Computed values

* Zn₂SnO₄ (space group P4₁22, no. 91), temperature: 600, carriers: holes, doping: 19: DFT (r2SCAN) AMSET hole mobility along the second-best axis at 600 K 1 cm2/V·s, Fröhlich scattering fraction for holes in the impurity-free crystal at 600 K 96 %, 1/τ_POP (holes, pure crystal, 600 K) 358.4 per ps, hole drift mobility μ computed using AMSET at a carrier density of 10¹⁹ cm⁻³ and 600 K 1 cm2/V·s, σ (p = 10¹⁹ cm⁻³, 600 K, AMSET) 1 S/cm, maximum p-type power factor along the best axis at 600 K from AMSET 6.0 μW/(cm K²)
* Cu₂CdSiSe₂S₂ (space group C2, no. 5), temperature: 600, carriers: holes, doping: 19: DFT (r2SCAN) AMSET hole mobility along the second-best axis at 600 K 7 cm2/V·s, Fröhlich scattering fraction for holes in the impurity-free crystal at 600 K 95 %, 1/τ_POP (holes, pure crystal, 600 K) 175.4 per ps, hole drift mobility μ computed using AMSET at a carrier density of 10¹⁹ cm⁻³ and 600 K 5 cm2/V·s, σ (p = 10¹⁹ cm⁻³, 600 K, AMSET) 9 S/cm, maximum p-type power factor along the best axis at 600 K from AMSET 23.8 μW/(cm K²)
* Si₃As₄ (space group P-43m, no. 215), temperature: 600, carriers: holes, doping: 19: DFT (r2SCAN) AMSET hole mobility along the second-best axis at 600 K 117 cm2/V·s, Fröhlich scattering fraction for holes in the impurity-free crystal at 600 K 45 %, 1/τ_POP (holes, pure crystal, 600 K) 13.8 per ps, hole drift mobility μ computed using AMSET at a carrier density of 10¹⁹ cm⁻³ and 600 K 74 cm2/V·s, σ (p = 10¹⁹ cm⁻³, 600 K, AMSET) 119 S/cm, maximum p-type power factor along the best axis at 600 K from AMSET 125.6 μW/(cm K²)
* Ba3Ir(CN)3 (space group P63/m), temperature: 600, carriers: holes, doping: 19: DFT (r2SCAN) AMSET hole mobility along the second-best axis at 600 K 1 cm2/V·s, Fröhlich scattering fraction for holes in the impurity-free crystal at 600 K 97 %, 1/τ_POP (holes, pure crystal, 600 K) 689.7 per ps, hole drift mobility μ computed using AMSET at a carrier density of 10¹⁹ cm⁻³ and 600 K 1 cm2/V·s, σ (p = 10¹⁹ cm⁻³, 600 K, AMSET) 2 S/cm, maximum p-type power factor along the best axis at 600 K from AMSET 10.6 μW/(cm K²)
* Cu2SiS3 (space group Cmc21), temperature: 600, carriers: holes, doping: 19: DFT (r2SCAN) AMSET hole mobility along the second-best axis at 600 K 28 cm2/V·s, Fröhlich scattering fraction for holes in the impurity-free crystal at 600 K 94 %, 1/τ_POP (holes, pure crystal, 600 K) 57.0 per ps, hole drift mobility μ computed using AMSET at a carrier density of 10¹⁹ cm⁻³ and 600 K 18 cm2/V·s, σ (p = 10¹⁹ cm⁻³, 600 K, AMSET) 29 S/cm, maximum p-type power factor along the best axis at 600 K from AMSET 19.9 μW/(cm K²)
* Cu2MgSiSe4 (space group Pmn21), temperature: 600, carriers: holes, doping: 19: DFT (r2SCAN) AMSET hole mobility along the second-best axis at 600 K 6 cm2/V·s, Fröhlich scattering fraction for holes in the impurity-free crystal at 600 K 96 %, 1/τ_POP (holes, pure crystal, 600 K) 126.4 per ps, hole drift mobility μ computed using AMSET at a carrier density of 10¹⁹ cm⁻³ and 600 K 8 cm2/V·s, σ (p = 10¹⁹ cm⁻³, 600 K, AMSET) 13 S/cm, maximum p-type power factor along the best axis at 600 K from AMSET 15.0 μW/(cm K²)
* SrZnOSe (space group P6₃mc, no. 186), temperature: 600, carriers: holes, doping: 19: DFT (r2SCAN) AMSET hole mobility along the second-best axis at 600 K 5 cm2/V·s, 1/τ_POP (holes, pure crystal, 600 K) 392.1 per ps, hole drift mobility μ computed using AMSET at a carrier density of 10¹⁹ cm⁻³ and 600 K 4 cm2/V·s, σ (p = 10¹⁹ cm⁻³, 600 K, AMSET) 6 S/cm, maximum p-type power factor along the best axis at 600 K from AMSET 6.2 μW/(cm K²), maximum p-type thermoelectric figure of merit at 600 K (assumed κL) 0.22
* chalcopyrite CdSiP₂, temperature: 600, carriers: holes, doping: 19: DFT (r2SCAN) AMSET hole mobility along the second-best axis at 600 K 39 cm2/V·s, Fröhlich scattering fraction for holes in the impurity-free crystal at 600 K 93 %, 1/τ_POP (holes, pure crystal, 600 K) 58.0 per ps, hole drift mobility μ computed using AMSET at a carrier density of 10¹⁹ cm⁻³ and 600 K 29 cm2/V·s, σ (p = 10¹⁹ cm⁻³, 600 K, AMSET) 47 S/cm, maximum p-type power factor along the best axis at 600 K from AMSET 35.7 μW/(cm K²)